DFT results

Sc4SiTe3 (space group I4/mmm) by MACE-MPA-0 (machine-learned potential) -> elastic stiffness c44 28.11 GPa, νH 0.241, vL (polycrystal) 4.786 km s⁻¹, transverse sound velocity vt of the polycrystalline aggregate 2.794 km s⁻¹, elastic-constant Debye temperature TD 317.8 K
TiCo5Al4 (space group P4/mmm) by r²SCAN (remark: doubtful) -> elastic stiffness c44 139.1 GPa, νH 0.251, vL (polycrystal) 7.067 km s⁻¹, transverse sound velocity vt of the polycrystalline aggregate 4.077 km s⁻¹, elastic-constant Debye temperature TD 593.0 K
CoSc2Mg (space group P4/mmm, #123) by PET-OMat-S (machine-learned potential) -> elastic stiffness c44 44.90 GPa, νH 0.265, vL (polycrystal) 5.426 km s⁻¹, transverse sound velocity vt of the polycrystalline aggregate 3.068 km s⁻¹, elastic-constant Debye temperature TD 376.7 K
Al5P3AsSb (space group R3m) by PBEsol -> elastic stiffness c44 34.11 GPa, νH 0.274, empirically estimated Vickers hardness 5.988 GPa, vL (polycrystal) 6.379 km s⁻¹, transverse sound velocity vt of the polycrystalline aggregate 3.558 km s⁻¹, elastic-constant Debye temperature TD 417.8 K